First-principles data

1. bare, unpassivated (-111) surface of the monoclinic polymorph of HfO2, surface O atom (bonded to 2 Hf, and to Si of the adsorbate; 0.1 Å above the adsorbate-free surface's top heavy atom) beside reacted Si2H6 (split into SiH3 (on O) and SiH3 (on Hf)), coverage 0.76 per nm²: r2SCAN+rVV10 (remark: other products may be lower) shortest O–Hf bond length 2.13 Å, d_max(O–Hf) 2.22 Å, bond length between surface O and adsorbate Si 1.63 Å
2. the gas-phase reaction Ga(iPr)3 + HF → Ga(iPr)2F + C3H8: transition-state theory on r2SCAN-D4//PBE0-D3(BJ) (remark: not checked against measurements; the barrier from the reactants' complex may be much higher) base-10 logarithm of the per-molecule reaction rate in s⁻¹ at 200 °C and p(co-reactant) = 100 Pa 3.8, base-10 logarithm of the per-molecule reaction rate in s⁻¹ at 300 °C and p(co-reactant) = 100 Pa 3.6, base-10 logarithm of the per-molecule reaction rate in s⁻¹ at 400 °C and p(co-reactant) = 100 Pa 3.5
3. InP (space group F-43m) doped with 7.3×10²⁰ cm⁻³ Sn occupying 3.7% of the In sublattice, periodic array of neutral dopants, at the undoped r2SCAN+rVV10 lattice, no spin-orbit coupling: HSE06 on r2SCAN geometries (remark: not checked against measurements) calculated undoped band-gap energy Eg0 1.401 eV
4. gas-phase reaction GaMe2(Me-amd) → GaMe2 + Me-amd, Me-amd: N,N'-dimethylacetamidinato: a collision-limit estimate on CCSD(T)//PBE0-D3(BJ) (remark: not checked against measurements; the program warned about an electronic state) upper-bound log10 k(p→∞) at 200 °C, with k in s⁻¹ -28.1, upper-bound log10 k(p→∞) at 300 °C, with k in s⁻¹ -19.7, upper-bound log10 k(p→∞) at 400 °C, with k in s⁻¹ -13.9
5. a shorted capacitor of tetragonal (P4mm) KNbO3 (001) between IrO2-ended SrIrO3(001) electrodes, 17 cation planes thick, ending in KO, cubic perovskite SrIrO3 strained to fit the film, abrupt single-domain model: r2SCAN+rVV10 (remark: not checked against measurements; sensitive to spin) out-of-plane electric field E_film (negative if opposed to the polarization P) -2.8 MV/cm
6. germanium-doped tetragonal-phase Hf0.5Zr0.5O2 (P42/nmc), doping level 6.25% of cation sites, clamped to the polar phase's (001) plane at -2% biaxial strain, in its own lowest orientation, one quasi-random Hf15Zr15Ge2O64 cell: r2SCAN+rVV10 mean Z* of Ge 3.92 e, mean Z* of Hf 5.32 e, mean Z* of Zr 5.39 e, mean Z* of O -2.63 e
7. F atom elimination from AlOF2 upon gas-phase electron capture to leave the AlOF⁻ anion: CCSD(T)//ωB97X-D3(BJ) (remark: not checked against measurements) thermodynamic threshold (T = 0 K) 3.37 eV
8. La7Os4C9 (C2/m, no. 12), r2SCAN structure, axes b < c < a: r2SCAN + SOC + Boltzmann transport with a constant mean free path (remark: the same calculation in r2SCAN missed its lab check) orientationally averaged weak-field ordinary Hall coefficient at 295 K 6.92 ×10⁻¹⁰ m³/C
9. amorphous In-Ga-Zn-O (In:Ga:Zn = 5:1:3), O atom (neighbours Ga at 1.93 Å (which has 5 O), Zn at 2.04 Å (4 O), Zn at 2.08 Å (5 O), In at 2.21 Å (6 O)), defect-free, quenched sample 3, 1 eV broadening, energy scale calibrated to ZnO's measured peak: LAK with a full core hole on r2SCAN geometries (remark: not checked against measurements; a learned potential made the glass) X-ray absorption cross-section σ at O K-edge peak 1 of 4 1.12 Mb, σ_peak (O K-edge, 2nd of 4 peaks) 0.59 Mb, O K-edge NEXAFS cross section at the 3rd of 4 maxima 0.77 Mb, maximum cross-section of the 4th of 4 peaks in the O K-edge absorption spectrum 0.42 Mb
10. Al2Sc (Fd-3m, no. 227), V_Sc: r2SCAN meta-GGA defect relaxation volume (96-site supercell) -1.3 Å3
11. the gas-phase reaction Co(dmamp)3 → Co(dmamp)2 + dmamp, dmamp: 1-dimethylamino-2-methyl-2-propoxo: ωB97M-V//PBE0-D3(BJ) (remark: not checked against measurements; a ground state's spin is unsure) reaction enthalpy for bond cleavage at 298 K 145.5 kJ mol⁻¹, free energy change ΔG for the reaction at 298 K, 1 bar 88 kJ mol⁻¹, free energy change ΔG for the reaction at 500 K, 1 bar 47 kJ mol⁻¹, free energy change ΔG for the reaction at 700 K, 1 bar 5 kJ mol⁻¹
12. bare Mo(110), C atom (in C2H4; bonded to 2 H and C, and to 3 Mo of the surface) of the adsorbed product of the step Et* → CH2=CH2* + H* (earlier: Et is adsorbed alone), coverage 0.89 per nm²: RPBE ΔSCF on r2SCAN+rVV10 geometries (remark: the product may have lower forms) C 1s XPS peak position on a Fermi-referenced binding-energy scale calibrated with one measured line 284.40 eV
13. the gas-phase ion-pair formation e⁻ + SiFClBrI → SiFBrI⁺ + Cl⁻ + e⁻: r2SCAN-D4//ωB97X-D3(BJ) (remark: not checked against measurements) thermodynamic threshold (T = 0 K) 8.75 eV
14. gaseous ZrOI, name: iodooxozirconium: B2GP-PLYP-D3(BJ)//ωB97X-D3(BJ) (remark: not checked against measurements) VIE 6.98 eV, adiabatic IP 6.99 eV, electron affinity (adiabatic) 1.54 eV
15. gas-phase reaction TiCl3(OSiH3) → TiCl2(OSiH3) + Cl: PBE0-D3(BJ) reaction enthalpy for bond cleavage at 298 K 382.0 kJ mol⁻¹, reaction entropy at a temperature of 298 K and a pressure of 1 bar 158 J/(mol K)
16. the reaction SiH3SiH2* → SiH3* + SiH2* on Si-terminated ZrSi2(021) (axes c < a < b): optB88-vdW//rev-vdW-DF2 (remark: not checked against measurements) energy change of the surface reaction, each species adsorbed on its own -0.66 eV
17. a-SiO2 (4.1 OH/nm²), reaction O-H* + HfCl4 → O-HfCl3* + HCl at a full inhibitor layer of butylphosphonic acid (bound by BuPO3H2 + OH* → PC4H10O3* + H2O; 3.4 per nm²), 1.45 nm² cell: optB88-vdW//r2SCAN+rVV10 (remark: not checked against measurements; an unconfirmed saddle; one patch of a glass that a learned potential made; the slab has a lower form) ΔETS (vs. separated reactants) 0.45 eV, activation energy from the adsorbed state 2.41 eV, ETS(inhibited) − ETS(uninhibited), each at its best site 1.14 eV
18. gas-phase dissociation HfCp2Cl2⁺ → HfCpCl2⁺ + Cp: ωB97M-V//ωB97X-D3(BJ) (remark: not checked against measurements) dissociation energy at 0 K 2.30 eV
19. LiRhAl2 (Fm-3m, no. 225): r2SCAN meta-GGA (remark: not checked against measurements) Al p-orbital share of the PDOS at EF 55 %, percentage Al d character of the projected density of states at the Fermi level 1 %
20. single gas-phase pair of neutral Be and B atoms, lowest electronic state found, head-on collision, by centre-of-mass energy: scalar-relativistic ωB97M-V (remark: not checked against measurements) minimum internuclear distance at a collision energy of 1000 eV 0.1446 Å, minimum internuclear distance at a collision energy of 3000 eV 0.0666 Å
21. hydroxyl-terminated hexagonal La2O3(0001) with a surface OH density of 10.0 nm⁻², reaction O-H* + Hf(NEtMe)4 → O-Hf(NEtMe)3* + HNEtMe (first ligand exchange), 1.20 nm² cell: r2SCAN+rVV10 (remark: this method missed its lab check on barriers; crowded by its periodic images) activation barrier relative to the adsorbed state 0.28 eV, relative energy of the transition state (zero = separated reactants) -1.69 eV, reverse reaction barrier relative to the adsorbed product state 1.11 eV
22. beta-Si3N4, Ti_i, net spin 2 μB at charge 0 and 1 μB at charge -1, in a metastable form at charge -1: r2SCAN meta-GGA (remark: one charge is never the lowest (negative U); such barriers missed their lab check, and real ones can be far lower) Eb,n (classical, CC diagram, q = 0 before capture) 0.02 eV, nonradiative electron capture barrier in the Marcus approximation, charge state 0 before capture 0.02 eV
23. gas-phase dissociative ionization e⁻ + OPh → Ph⁺ + O + 2 e⁻, parent molecule: phenoxyl radical: B2GP-PLYP-D3(BJ)//ωB97X-D3(BJ) (remark: not checked against measurements; spin-contaminated) thermodynamic threshold (T = 0 K) 13.37 eV
24. amorphous indium zinc oxide with an atomic In:Zn ratio of 2:1, In atom (bonded to 6 O; 2.92 Å from the defect) at interstitial H (charge -1; as a hydroxyl; nearest metals Zn at 2.3 Å, Zn at 2.5 Å, In at 2.7 Å, In at 2.9 Å and In at 2.9 Å): r2SCAN meta-GGA (remark: not checked against measurements; a learned potential made the glass; it may ionize in a larger cell; metals trap two of the electrons, and in HSE06 such forms are almost never as stable as charge +1; includes a lasting rearrangement of the glass; without the cell's charged background, about 0.2 eV higher per unit of positive charge; with the core hole its sign may differ) In 1s binding energy shift without final-state effects, relative to the In average in the defect-free film 0.09 eV, initial-state In 1s core-level binding energy shift relative to the same atom in the defect-free structure 0.17 eV
25. Ru growth on Ru(0001) by thermal ALD, half-cycle A: RuF5, half-cycle B: H2, doses: 10 Pa for 2 s then 100 Pa for 10 s, with 5 s purges: a mean-field microkinetic model on rev-vdW-DF2 (worse than guessing on published processes) (remark: this model missed its lab check; by-products leave only because the model's crowding weakens their binding; self-limited growth; the outcome rests on a by-product's vapour pressure, which is very unsure) net growth per cycle (GPC) of Ru at 100 °C 0.69 atoms/nm²
26. TiSi2 (Fddd), interstitial Mg: optB86b-vdW on r2SCAN geometries (remark: not checked against measurements; a lower, disordered structure isn't counted; it pushes an atom of Si off its site) heat of solution of Mg from bulk magnesium 3.72 eV
27. gaseous Ru(EtCp)Me(CO)2, name: dicarbonyl(ethylcyclopentadienyl)(methyl)ruthenium: ωB97M-V//ωB97X-D3(BJ) weight of Ru-centered 4d orbitals in the vertical-ionization hole orbital 57 %, weight of C-centered 2p orbitals in the vertical-ionization hole orbital 29 %, weight of O-centered 2p orbitals in the vertical-ionization hole orbital 9 %, root-mean-square radius of the orbital emptied on vertical ionisation 1.8 Å
28. Cl atom loss from gaseous InCl(NH2) to form In(NH2): PBE0-D3(BJ)//ωB97X-D3(BJ) (remark: not checked against measurements) BDE at 0 K 2.34 eV
29. TiSi (Pnma, no. 62), O_i: LAK + defect scattering theory (remark: not checked against measurements; only the initial slope, as a whole at.% may add far less) direction-averaged residual resistivity per atomic percent in the dilute limit 43.9 μΩ cm per at.%
30. anion fragmentation (TaCl4(O2CH)⁻ → TaCl4 + O2CH⁻, gas phase): ωB97M-V//ωB97X-D3(BJ) (remark: not checked against measurements) dissociation energy at 0 K 3.35 eV
31. C_Se in free-standing monolayer 2H-WSe2: r2SCAN+rVV10 + SOC (remark: such values missed their lab check) trap level Et − Ev (0/1-) 0.86 eV, trap depth Ec − Et (0/1-) 0.56 eV, (0/-1) charge transition level relative to the vacuum level -4.23 eV, trap level Et − Ev (1-/2-) 1.93 eV, trap depth Ec − Et (1-/2-) -0.52 eV, (-1/-2) charge transition level relative to the vacuum level -3.16 eV
32. theta-TaN (P-6m2, no. 187), diffusion of interstitial hydrogen, path: the lowest for long-range travel along one line: RPBE (remark: a doubtful electronic state; not checked against measurements) migration energy barrier 1.65 eV, migration volume (positive if pressure raises the barrier) -0.2 Å3, rate of change of the diffusion barrier with equibiaxial tensile strain in the (001) plane 88 meV/%, minimum strain derivative of the migration barrier over orientations, uniaxial stress along [100] (tensile strain positive) -2 meV/%, largest (most positive) strain coefficient of the migration energy among orientations, under uniaxial tension along [100] 48 meV/%